ordered Ga0.5Al0.5P in Pmc21; DFT-PBE; ΔEf -0.52 eV/atom